Simulation summary

Ca$_{3}$AuGa$_{3}$Sn$_{2}$ (P$\bar{6}$2m) was studied in r²SCAN, where its shortest Au–Ga bond length equals 2.81 Å, its shortest Ga–Sn bond length equals 2.89 Å and its shortest Ca–Au bond length equals 2.99 Å.
Within HSE, LaAl3H12 (R-3m) is found to have a theoretical smallest direct band-gap energy E$_{g}$,dir of 5.06 eV and a theoretical band-gap energy (incl. SOC) of 4.79 eV.
Within r²SCAN, Ti$_{2}$NbPd$_{8}$ (C2/m) is found to have a V$_{zz}$ at the Ti nucleus of -0.27 ×10²¹ V/m², an asymmetry parameter of the electric field gradient at Ti of 0.26, a Ti quadrupolar coupling magnitude of 1.62 MHz, a highest NQR transition frequency for Ti of 0.344 MHz, a V$_{zz}$ at the Nb nucleus of -2.85 ×10²¹ V/m² and an asymmetry parameter of the electric field gradient at Nb of 0.70.
Mg$_{3}$Rh$_{2}$AgIn$_{3}$ (P$\bar{6}$2m) was studied in r²SCAN, where its avg. Bader vol. (Mg) equals 6.1 Å3, its avg. Bader vol. (Rh) equals 24.2 Å3, its avg. Bader vol. (Ag) equals 28.7 Å3 and its avg. Bader vol. (In) equals 22.5 Å3.